Compound & Symmetry & Method & Kurtz–Perry effective second-harmonic generation coefficient d$_{KP}$ [pm/V] & Largest second-harmonic generation d coefficient for all-parallel polarisations [pm/V] & Miller's delta [pm/V] \\
\hline
BaGa$_{2}$SiS$_{6}$ & P1 & DFT (r2SCAN) & 10.6 & 15.8 & 0.155 \\
cadmium zinc selenide CdZnSe$_{2}$ & Cm & DFT (r2SCAN) & 22.9 & 34.4 & 0.138 \\
gallium aluminum phosphide GaAl$_{2}$P$_{3}$ & Cc & DFT (r2SCAN) & 19.9 & 27.9 & 0.059 \\
titanium tin oxide TiSnO$_{4}$ & I4$_{1}$md & DFT (r2SCAN) & 1.44 & 3.53 & 0.017 \\